Calculated properties

V7O12 [R-3, #148] | DFT-r2SCAN | mass per unit volume: 5.00 g/cc | E_hull (compound itself excluded from the hull): 35 meV/atom | cohesive energy (E_coh): 6.14 eV atom⁻¹ | DOS at E_F: 0.25 per eV per atom